Computed values

Calculations on Cr on Ga's site in GaAlO3 (R32) with r2SCAN with HSE06 band edges (remark: further charges may be stable) yield a transition level above valence band (+2/+1) of 1.00 eV, a transition level below conduction band (+2/+1) of 5.02 eV, a transition level above valence band (+1/0) of 1.85 eV, a transition level below conduction band (+1/0) of 4.17 eV, a transition level above valence band (0/-1) of 5.99 eV and a transition level below conduction band (0/-1) of 0.04 eV.
With DD-RSH-CAM, we obtain for antisite tin on the bismuth sublattice in Bi$_{12}$SnO$_{20}$ (I23, no. 197) a transition level above valence band (+1/-1) of 2.71 eV and a transition level below conduction band (+1/-1) of 1.43 eV.
Experimentally, InP (F-43m) has a defect level above the valence band of 41 meV (for Mg, acceptor) and a defect level above the valence band of 41 meV (for Mg, shallow acceptor, cation site). Calculations on indium-site magnesium in wurtzite indium monophosphide with HSE06 yield a transition level above valence band (0/-1) of 0.06 eV and a transition level below conduction band (0/-1) of 1.42 eV.
With DD-RSH-CAM, we obtain for an oxygen monovacancy in Bi$_{25}$VO$_{40}$ (C2, no. 5) (multiplicity 4, Wyckoff letter c, fractional position 0.14, 0.89, 0.99) (remark: further charges may be stable) a transition level above valence band (+2/0) of 3.15 eV and a transition level below conduction band (+2/0) of 0.41 eV.
With HSE06, we obtain for zinc-site chromium in wurtzite-stannite CZGeS (Pmn2$_1$, no. 31) a transition level above valence band (0/-1) of 1.46 eV and a transition level below conduction band (0/-1) of 0.31 eV.
Calculations on titanium-site aluminum in Ca$_2$Ti$_3$O$_8$ (C2/m, no. 12) (site 2a: 0 0 0) with r2SCAN with HSE06 band edges (remark: further charges may be stable) yield a transition level above valence band (0/-1) of 1.01 eV and a transition level below conduction band (0/-1) of 3.41 eV.
With HSE06, we obtain for interstitial Ge in Mg2GeO4 (Fd-3m) (remark: further charges may be stable) a transition level above valence band (+4/+2) of 2.01 eV, a transition level below conduction band (+4/+2) of 3.21 eV, a transition level above valence band (+2/0) of 3.69 eV and a transition level below conduction band (+2/0) of 1.53 eV.
With r2SCAN with HSE06 band edges, we obtain for an interstitial hydrogen atom in β-cadmium diphosphide (P4$_3$2$_1$2, no. 96) a transition level above valence band (+1/-1) of 1.44 eV and a transition level below conduction band (+1/-1) of 0.70 eV.
Calculations on aluminum-site chromium in Sr$_3$Al$_2$As$_4$ (C2/c, no. 15) with HSE06 yield a transition level above valence band (+1/0) of 0.07 eV, a transition level below conduction band (+1/0) of 1.71 eV, a transition level above valence band (0/-1) of 0.51 eV, a transition level below conduction band (0/-1) of 1.27 eV, a transition level above valence band (-1/-2) of 1.26 eV and a transition level below conduction band (-1/-2) of 0.52 eV.
With r2SCAN+rVV10 with HSE06 band edges, we obtain for Pb on Bi's site in Bi2OS2 (P4/nmm) (site 2c at 0.25 0.25 0.63) (remark: further charges may be stable) a transition level above valence band (0/-1) of 0.02 eV and a transition level below conduction band (0/-1) of 1.27 eV.
Calculations on sodium-site promethium in NaZnPO$_4$ (sodium zinc orthophosphate) (P2$_1$/c, no. 14) with r2SCAN with HSE06 band edges (remark: further charges may be stable; 4f levels left out) yield a transition level above valence band (+2/0) of 4.45 eV and a transition level below conduction band (+2/0) of 1.42 eV.
With r2SCAN+rVV10 with HSE06 band edges, we obtain for a barium monovacancy in Ba$_2$MgBiSb (Cmc2$_1$, no. 36) (site 4a: 0 0.03 0) a transition level above valence band (-1/-2) of 0.27 eV and a transition level below conduction band (-1/-2) of 0.92 eV.